Calculated properties

At the r²SCAN+rVV10 level, alpha-PdBi2 shows a modulus of rigidity (G) of 22 GPa and an E-modulus of 60 GPa.
At the r2SCAN meta-GGA level, GdCuSi2 (space group Cmcm) shows a mean atomic volume of 17.1 Å³/atom.
According to r²SCAN+rVV10, ordered BeTe0.75Se0.25 (space group P-43m) (temperature: 300) has a c-axis lattice thermal conductivity at 300 K from the Boltzmann transport equation with r2SCAN of 43.63 W m-1 K-1.
According to HSE06 hybrid DFT, Co2Mn3O8 (cobalt manganese oxide) (space group Pmn21) has a calculated smallest direct band-gap energy Eg,dir of 2.29 eV.